First-principles data

Formula & Symmetry & Theory & Result \\
\hline
Ta3Nb3Ir2 & R32 & MACE-MPA-0 (machine-learned potential) & shear modulus (Hill average) 83.88 GPa; Young's modulus (Hill average) 226.1 GPa; elastic constant C11 353.6 GPa; elastic constant C12 185.7 GPa; elastic constant C13 200.2 GPa; elastic constant C33 351.1 GPa \\
Zn3SeTeS & Cc & DFT-PBEsol & shear modulus (Hill average) 28.71 GPa; Young's modulus (Hill average) 74.77 GPa; highest zone-centre vibration of the computed cell 303.2 cm⁻¹; energy of mixing from Zn3SeTe2 and Zn3SeS2 in the Cc structure 19.50 meV/atom; Poisson's ratio (Hill average) 0.302; longitudinal speed of sound in a polycrystal 4.393 km/s \\
Ti3C2N & P-3m1 & MACE-MPA-0 (machine-learned potential) & shear modulus (Hill average) 200.0 GPa; Young's modulus (Hill average) 485.1 GPa; elastic constant C11 549.6 GPa; elastic constant C12 148.1 GPa; elastic constant C13 157.0 GPa; elastic constant C33 510.1 GPa \\
HfIn3N4 & Pm-3m & MACE-MPA-0 (machine-learned potential) & shear modulus (Hill average) 69.83 GPa; Young's modulus (Hill average) 182.9 GPa; highest zone-centre vibration of the computed cell 399.7 cm⁻¹; energy of mixing from HfN and InN in the Fm-3m structure 120.8 meV/atom; Poisson's ratio (Hill average) 0.310; longitudinal speed of sound in a polycrystal 5.217 km/s \\
Pb4Cd2Se5S & C2/m & SevenNet-0 (machine-learned potential) & shear modulus (Hill average) 22.23 GPa; Young's modulus (Hill average) 57.95 GPa; highest zone-centre vibration of the computed cell 179.8 cm⁻¹; Poisson's ratio (Hill average) 0.304; longitudinal speed of sound in a polycrystal 3.250 km/s; transverse speed of sound in a polycrystal 1.726 km/s \\
Ba2Sr2Mg4Si3Ge & I4mm & PET-OMat-S (machine-learned potential) & shear modulus (Hill average) 26.80 GPa; Young's modulus (Hill average) 64.25 GPa; highest zone-centre vibration of the computed cell 281.1 cm⁻¹; energy of mixing from BaSrMg2Si2 and BaSrMg2Ge2 in the P4mm structure 0.354 meV/atom; Poisson's ratio (Hill average) 0.199; longitudinal speed of sound in a polycrystal 4.490 km/s \\
NbSi5Mo2Ru4 & I4/mmm & PET-OMAD-S (machine-learned potential) & shear modulus (Hill average) 95.36 GPa; Young's modulus (Hill average) 253.3 GPa; elastic constant C11 363.9 GPa; elastic constant C12 177.2 GPa; elastic constant C13 188.1 GPa; elastic constant C33 374.3 GPa \\
TiRh2Ni & P4/mmm & SevenNet-l3i5 (machine-learned potential) & shear modulus (Hill average) 67.60 GPa; Young's modulus (Hill average) 183.2 GPa; elastic constant C11 285.6 GPa; elastic constant C12 147.7 GPa; elastic constant C13 188.9 GPa; elastic constant C33 275.9 GPa \\
Ag2ZnSnSe3S & Cm & DFT-PBEsol & shear modulus (Hill average) 16.56 GPa; Young's modulus (Hill average) 45.38 GPa; Poisson's ratio (Hill average) 0.370; longitudinal speed of sound in a polycrystal 3.783 km/s; transverse speed of sound in a polycrystal 1.717 km/s; elastic Debye temperature 197.8 K \\
ordered PtSi0.75Ge0.25 & Pm & PET-OMAD-S (machine-learned potential) & shear modulus (Hill average) 59.36 GPa; Young's modulus (Hill average) 160.5 GPa; highest zone-centre vibration of the computed cell 401.3 cm⁻¹; energy of mixing from PtSi and PtGe in the Pnma structure 4.537 meV/atom; Poisson's ratio (Hill average) 0.352; longitudinal speed of sound in a polycrystal 4.500 km/s \\
CsAcS2 & P63/mmc & DFT-PBEsol & shear modulus (Hill average) 19.12 GPa; Young's modulus (Hill average) 48.92 GPa; elastic constant C11 67.52 GPa; elastic constant C12 26.32 GPa; elastic constant C13 22.17 GPa \\
BaPtPb3 & I4mm & DFT-PBEsol & shear modulus (Hill average) 16.11 GPa; Young's modulus (Hill average) 44.20 GPa; elastic constant C11 78.84 GPa; elastic constant C12 45.37 GPa; elastic constant C13 47.39 GPa; elastic constant C33 78.77 GPa \\